compound & symmetry & system & theory & mean nearest-neighbour distance [Å] & film thickness (nucleus to nucleus) [Å] & closest atom–atom distance [Å] \\
\hline
TiRuNiAl & P4mm & (110) surface, 8.6 Å film & PBEsol & 2.492 & 6.598 & 2.426 \\
NiZnSn$_{2}$ & P$\bar{3}$m1 & (10$\bar{1}$0) slab, 7.2 Å film & PBEsol & 2.522 & 5.650 & 2.492 \\